DFT results

* FeLiN(100) (Pmn2_1), 4.3-Å-thick slab: LDA (remark: doubtful) magnetic moment per atom 0.4 μB per atom
* SrAu2Ag2 (I4/mmm), Pb substituting for Ag, 1 in 10: r²SCAN N(E) within ~0.4 eV of EF 0.353 states/eV per atom
* FePt9Cu2 (P4/mmm): r²SCAN (remark: not the ground state) lattice parameter a 3.874 Å, c lattice constant 11.59 Å
* Mo3Ta3C4N2 (P2): LDA (remark: doubtful: it includes the strain energy of another functional's geometry) excess enthalpy over a mechanical mixture of Pmm2 TaMoN2 and Pmm2 TaMoC2 -110.9 meV per atom
* Al12Mo2TiTa (I4/mmm), Ta_Mo[0] defect, 32 atoms/cell: PBEsol N(E) within ~0.4 eV of EF 0.311 states/eV per atom
* InCo(10-10) (P6/mmm), 10.4-Å-thick slab: HSE06 calculated bandgap energy 0.0 eV
* Y5TeSe5 (C2/m): PBEsol formation energy -1.8 eV per atom
* Sn2HfGeO8 (Cm), Hf_Sn[0] defect (site 1 of 2), 36 atoms/cell: HSE06 average nearest-neighbor outward relaxation at the defect site 0.018 Å, maximum atomic displacement in the host lattice 0.045 Å
* InCoSc3 (P6_3/mmc), Fe_Co defect, 1 in every 6 substituted: HSE06 substitutional energy 1.4 eV
* Zn2AgBa (R-3m): HSE06 calculated bandgap energy 0.0 eV
* CuAsSe2 (Pna2_1): HSE06 calculated bandgap energy 0.7 eV
* Ir3ZrY2(10-10) (P6_3/mmc), 9.8-Å-thick slab: HSEsol calculated bandgap energy 0.0 eV